First-principles data

| compound | space group | system | method | remark | result |
|---|---|---|---|---|---|
| Bi at the Σ19 (331)[1-10] symmetric tilt grain boundary in fcc Cu | - | substituting on the most compressed Cu site, one solute atom per 1.11 nm² | r2SCAN | this method missed its lab check | E_seg vs. substitutional solute in bulk Cu (E_seg < 0: segregation favored) -0.11 eV |
| OOH adsorbed on Ir(111) precovered with 1.9 (MeCp) per nm² | - | 1.61 nm² cell | rev-vdW-DF2 | an adsorbed state may be short-lived | shortest interfacial O–Ir bond, adsorbate O to surface Ir 1.99 Å; adsorbate O–O bond length 1.47 Å; r(O–H) within the adsorbate 1.00 Å |
| silicon-I | - | complex of substitutional Bi and N in an interstitial position (Bi_Si–N_i), M_tot = 0 μ_B at q = +2, M_tot = 1 μ_B at q = +1 | HSE06 | other motions may carry the capture; such barriers missed their lab check, and real ones can be far lower | Marcus barrier height for electron trapping at the defect with charge +2 1.13 eV |
| Pbca ZrO2 with 12.5% Al on the cation sublattice, charge-compensating vacancies on 3.12% of O sites and plane-by-plane dopant filling of adjacent cation planes perpendicular to the polar phase's c axis | - | fully relaxed Zr28Al4O62 supercell | PBEsol | not checked against measurements | pseudocubic short-axis length 4.991 Å; intermediate pseudocubic lattice constant 5.024 Å; long-axis lattice parameter of the pseudocubic cell 5.197 Å |
| Ni(CH3NC(CH3)NCH2) adsorbed on Al-terminated NiAl(100) | - | - | RPBE//rev-vdW-DF2 | the same calculation in rev-vdW-DF2 missed its lab check | ΔE_form (ref. Ni(s), CH4(g), NH3(g), H2(g)) 3.87 eV |
| loss of a (CH3)3CN ligand from adsorbed Mo((CH3)3CN)2Cl2 to give adsorbed Mo((CH3)3CN)Cl2 and adsorbed (CH3)3CN on Mo(110) carrying 6.8 Cl per nm² | - | surface cell area 1.75 nm² | harmonic transition-state theory on RPBE//rev-vdW-DF2 | may be too fast, as any rise to the separated fragments isn't counted | log10 γ (reaction probability per gas-phase collision with the surface, no blocking by the layer, 300 °C) -34.0 |
| monoclinic hafnium oxide | - | Hf-site Hg (Hg_Hf), charge -3, spin 1/2, about C1 symmetry, nucleus: Hf with 7 O at 2.06 to 2.21 Å, 3.89 Å from the atom with the most spin | r2SCAN on HSE06 geometries | this charge is never the stable one | Voronoi spin population of the atom 0.012 electrons |
| wurtzite AlN co-doped with Ca (16.7% of cation sites) and Hf (16.7% of cation sites) | - | (0001) epitaxial film, +3% biaxial strain, alloy modeled by one Al32Ca8Hf8N48 SQS, polarization reversal of 48 formula units along the lowest path found without constraints | LDA | not checked against measurements | activation barrier for ferroelectric switching 32.2 meV per formula unit |
| w-aluminum nitride | - | complex of Al-site Zn and an Al vacancy (Zn_Al–V_Al), charge -1, spin 3/2, about Cs symmetry, nucleus: Zn with 4 N at 1.97 to 2.03 Å, part of the defect, 1.97 Å from the atom with the most spin | HSE06 | the isotropic part lacks core polarization | isotropic part of the zinc-67 hyperfine coupling -6.13 MHz; ⁶⁷Zn anisotropic hyperfine constant b (A∥ = a + 2b) 0.91 MHz |
| amorphous In-Ga-Zn oxide (In:Ga:Zn = 1:1:2) | - | O atom (bonded to 1 Ga and 3 Zn; 3.10 Å from the defect) at an O vacancy (charge +2; the missing O was bonded to 2 Ga and 1 Zn; nearest metals Zn at 2.6 Å, Ga at 2.9 Å, Ga at 3.0 Å, Zn at 3.1 Å and Zn at 3.2 Å) | HSE06 on r2SCAN geometries | such values missed their lab check; a learned potential made the glass; includes a lasting rearrangement of the glass; the sign means little, as η is near 1 | ¹⁷O quadrupolar coupling constant C_Q -3.35 MHz |
| cubic OsAl | Pm-3m | vacancy-assisted Co migration, Al sublattice, paired with V_Al, rich limits at the elemental references or the onset of spontaneous vacancy formation, other compounds not considered | RPBE on r2SCAN geometries | the same calculation in r2SCAN missed its lab check; an upper bound; diffusion in real samples may be far faster | Q with thermal equilibrium vacancies (Os-rich limit) 5.50 eV; Q with thermal equilibrium vacancies (Al-rich limit) 6.23 eV |
| WF6 on Si-terminated tetragonal WSi2(112) at an initial Si adatom coverage of 14.5 × 10¹⁴ cm⁻² | - | surface cell area 1.24 nm² | r2SCAN+rVV10//rev-vdW-DF2 | the same calculation in rev-vdW-DF2 missed its lab check on clean surfaces; an adsorbed state may be short-lived; the search may have missed a lower arrangement of the layer; it binds differently on the clean surface | change in adsorption energy relative to the clean surface (positive = weaker binding) 1.00 eV |
| GeCl4 + H2O2 → GeCl3OOH + HCl (gas-phase protonolysis) | - | - | PBE0-D3(BJ)//ωB97X-D3(BJ) | the same calculation in ωB97M-V missed its lab check on activation energies | activation enthalpy ΔH‡ at 298 K for the singlet pathway from isolated reactants 86.1 kJ mol⁻¹ |
| amorphous In-Zn oxide (In:Zn = 2:1) | - | O atom (bonded to 3 In and 1 Zn; 2.58 Å from the defect) at interstitial H (charge -1; as a hydroxyl; nearest metals Zn at 2.1 Å, Zn at 2.4 Å, In at 2.7 Å, In at 2.8 Å and In at 2.9 Å) | LAK on r2SCAN geometries | such values missed their lab check; a learned potential made the glass; it may ionize in a larger cell; metals trap two of the electrons, and in HSE06 such forms are almost never as stable as charge +1 | ¹⁷O quadrupolar coupling constant C_Q 1.28 MHz |
| commensurately strained Al0.25Ga0.75N on (0001) GaN | - | Ga atom (bonded to 3 N at 1.90 Å; 2.1 Å from the defect's centre; 0.9 Å into the GaN from the interface at the Ga face (0001) of GaN) at an N vacancy with added H (charge +2; 1.4 Å into the GaN from the interface at the Ga face (0001) of GaN) in a stack | PBEsol ΔSCF on HSE06 geometries | atoms' shifts narrowly missed their lab check; one small model of the interface; the alloy is an ordered stand-in; the passivant doesn't stay bonded at the defect | Ga 2p binding energy minus its average over interior sites of the GaN without the defect 1.27 eV; Ga 2p core-level shift in the initial-state approximation, relative to the average for atoms inside the GaN in the absence of the defect 1.46 eV; Ga 2p core-level shift due to final-state screening, measured from the interior average of the GaN with the defect absent -0.19 eV |
| polar orthorhombic ZrO2 (space group 29) with a cation-site Sn fraction of 6.25% | - | 0% biaxial strain relative to the polar phase's (111) plane, lowest-energy orientation for this phase, one Zr30Sn2O64 SQS cell | PBEsol | not checked against measurements | pseudocubic short-axis length 5.045 Å; intermediate pseudocubic lattice constant 5.070 Å; long-axis lattice parameter of the pseudocubic cell 5.266 Å |
| hydroxylated α-Al2O3(0001), with 15.3 bridging OH per nm² | - | band of the Al-O stretch of OH bonded to two Al (mixed with the antisymmetric Si-C stretch of CH3 bonded to Si; 2 modes per cell) at the reacting site before the step O-H* + O-SiMe2(NMe2)* → (O)2SiMe2* + HNMe2 (earlier: SiMe2(NMe2)2 binds at O-H and loses NMe2 as HNMe2), 1.4 nm² cell | rev-vdW-DF2 | - | bond length averaged over the stretching bonds 1.823 Å |
| hexagonal niobium disilicide | P6222 | vacancy-assisted Mn migration, substitutional on the Nb site, paired with V_Nb | RPBE on r2SCAN geometries | not checked against measurements; an upper bound; a lower path may be missing; activation energies built on it missed their lab check | migration energy for three-dimensional diffusion 4.61 eV; energy of the highest solute–vacancy exchange transition state above the lowest-energy solute–vacancy pair 4.10 eV |
| 4H-silicon carbide | - | complex of C-site B and Si-site vanadium, 4H polytype, charge -1, spin 1/2, on the quasi-cubic site of C and the quasi-cubic site of Si, about Cs symmetry, nucleus: Si with 3 C at 1.90 to 1.92 Å and 1 B at 1.92 Å, 3.21 Å from the atom with the most spin, mean of 2 alike | r2SCAN on HSE06 geometries | a mean over unlike nuclei or directions; sensitive to the k-mesh | Voronoi spin population of the atom 0.009 electrons |
| N2H4(ads) → NH2NH(ads) + H(ads) on Me-amd-precovered (3.1 nm⁻²) Ru(0001) | - | 1.59 nm² cell, Me-amd: N,N'-dimethylacetamidinate | harmonic transition-state theory on r2SCAN+rVV10//rev-vdW-DF2 | the same calculation in rev-vdW-DF2 missed its lab check on clean surfaces' barriers | decadic logarithm of the forward rate coefficient in s⁻¹ at 200 °C 6.5; decadic logarithm of the forward rate coefficient in s⁻¹ at 300 °C 7.7; decadic logarithm of the forward rate coefficient in s⁻¹ at 400 °C 8.5; log10 of the reverse reaction rate per site in s⁻¹ at unit coverages and 300 °C -1.0 |
| amorphous In-Ga-Zn-O (In:Ga:Zn = 2:3:1) | - | O atom (neighbours Ga at 1.84 Å (which has 4 O), Zn at 2.02 Å (4 O), In at 2.04 Å (5 O)), defect-free quenched configuration #1, spectral broadening 1 eV, measured ZnO peak used as the energy calibration standard | LAK with a full core hole on r2SCAN geometries | not checked against measurements; a learned potential made the glass | O K-edge XANES peak height (absolute cross section, peak 1 of 3) 0.98 Mb; oxygen K-edge photoabsorption cross section at peak 2 of 3 0.58 Mb; O K-edge NEXAFS cross section at the 3rd of 3 maxima 0.54 Mb |
| Si-O bond scission in Si(OSiH3)(CH3)2-OSiH3 (low-k SiCOH cluster model) by aqueous HF2⁻ in the presence of NH4⁺ | - | 3 extra explicit H2O, [preassociated etchant] = 1 M, associative mechanism | r2SCAN-D4/SMD//B3LYP-D4 | this method missed its lab check | ΔGRC relative to isolated reactants (T = 25 °C) 25.9 kJ mol⁻¹; relative Gibbs energy of TS1 (Si-F bond forming and H transfer, 25 °C, separated reactants taken as zero) 72.5 kJ mol⁻¹; ΔG(INT) vs. separated reactants (adduct, 25 °C) 64.9 kJ mol⁻¹; Gibbs free energy of TS2 (Si–O bond cleavage with 2 H transfers) relative to the separated reactants at 25 °C 69.5 kJ mol⁻¹; G_rel of the product complex (25 °C, reference: infinitely separated reactants) 29.0 kJ mol⁻¹ |
| the gas-phase abstraction Ru(Me-amd)2(CO)2 + CH3 → Ru(CH3NC(CH2)NCH3)(Me-amd)(CO)2 + CH4 | - | Me-amd: N,N'-dimethylacetamidinate | r2SCAN-D4//ωB97X-D3(BJ) | the same calculation in ωB97M-V missed its lab check on transition metals' reaction enthalpies | H(products) − H(reactants) at 298 K -48.2 kJ mol⁻¹ |
| CF2 adsorbed on fluorinated bixbyite Y2O3(111), with 9.3 F per nm² | - | coverage 0.52 per nm², intact | r2SCAN+rVV10 | one of several forms of this termination; at best metastable, as a reacted form is lower in r2SCAN+rVV10 | E_def,surf 0.81 eV; energy cost of distorting the adsorbate from its free geometry to its adsorbed geometry 0.62 eV; interaction energy between the deformed adsorbate and the deformed surface -3.30 eV; nonlocal dispersion contribution to the adsorption energy -0.19 eV; ΔZPE of adsorption 0.08 eV; ω_max of the adsorbate (harmonic) 1095 cm^-1 |